Simulation summary

* clean m-HfO2(-111), surface Hf atom (bonded to 6 O, and to Cl of the adsorbate; 1.4 Å below the adsorbate-free surface's top heavy atom; one of 4 alike) beside intact adsorbed ZrCl4, θ = 0.76 nm⁻²: HSE06 ΔSCF on r2SCAN+rVV10 geometries (remark: its lab check passed, but had no case like this; partly dissociated, with a bond stretched by over 18%; less sure for a transition metal in a compound) ΔEB(Hf 4f7/2) relative to the substrate line 0.05 eV